When a free-standing 1.39 nm thick (0001) film of Co (space group P6_3/mmc, #194) (7 atomic layers) is calculated with RPBE on rescaled PBEsol geometries (remark: not checked against measurements), the excess energy over the bulk crystal (0 K) is 0.183 eV/atom and the excess energy per nominal surface area (0 K) is 1.87 J/m². When a free-standing 0.42 nm diameter [100] nanowire of NiSi (space group Pnma) (6 atoms per repeat, as Ni3Si3) is calculated with r2SCAN (remark: not checked against measurements; partly reconstructed from the ideal cut), the excess energy over the bulk crystal (0 K) is 1.552 eV/atom and the excess energy per nominal surface area (0 K) is 2.20 J/m².